crystal & space group & case & functional & result \\
\hline
B$_{5}$N$_{3}$P$_{2}$ & No. 44 & neutral vacancy on the boron sublattice (VB) (next to 3 N), 70-atom cell & SCAN0 & calculated widest gap near the Fermi level 0.863 eV; calculated gap between filled and empty levels 0.000 eV; net spin moment of the cell 1 μB; largest spin moment on one atom 0.326 μB \\
HfZr$_{3}$Au$_{2}$ (110) surface & No. 99 & 9.2 Å film & optB86b-vdW & work function 4.0 eV \\